DFT results

[CCSD(T)//ωB97X-D3(BJ)] gas-phase dissociative electron attachment e⁻ + GaEt → Ga⁻ + C2H5 (remark: not checked against measurements; an atom's spin-orbit lowering may be too small): thermochemical threshold energy at 0 K = 2.18 eV
[PBE0-D3(BJ)//ωB97X-D3(BJ)] gas-phase dissociative electron attachment e⁻ + GeH3(NHtBu) → GeH2(NHtBu) + H⁻ (remark: not checked against measurements): thermochemical threshold energy at 0 K = 2.65 eV
[B2GP-PLYP-D3(BJ)//ωB97X-D3(BJ)] gas-phase dissociative electron attachment e⁻ + Zr(MeCp)Me → ZrMe⁻ + MeCp (remark: not checked against measurements; spin-contaminated): thermochemical threshold energy at 0 K = 4.10 eV
[PBE0-D3(BJ)//ωB97X-D3(BJ)] dissociative ionization of gaseous CF3CO by electron impact to give CF3 + CO⁺ + 2 e⁻, parent molecule: trifluoroacetyl radical (remark: not checked against measurements): thermochemical threshold energy at 0 K = 14.44 eV
[PBE0-D3(BJ)//ωB97X-D3(BJ)] the gas-phase dissociative ionization e⁻ + SnHI3 → SnI3 + H⁺ + 2 e⁻ (remark: not checked against measurements): thermochemical threshold energy at 0 K = 16.16 eV
[PBE0-D3(BJ)//ωB97X-D3(BJ)] gas-phase EI fragmentation pathway Ir(CO)2(NO) + e⁻ → [Ir(CO)(NO)]⁺ + CO + 2e⁻ (remark: not checked against measurements): thermochemical threshold energy at 0 K = 10.42 eV
[PBE0-D3(BJ)//ωB97X-D3(BJ)] gas-phase dissociative ionization e⁻ + NiCl2(NCMe) → NiCl(NCMe)⁺ + Cl + 2 e⁻, NCMe: acetonitrile (remark: not checked against measurements): thermochemical threshold energy at 0 K = 10.62 eV
[ωB97M-V//ωB97X-D3(BJ)] dissociative attachment process e + HfOF → O + HfF⁻ in the gas phase (remark: not checked against measurements): thermochemical threshold energy at 0 K = 7.06 eV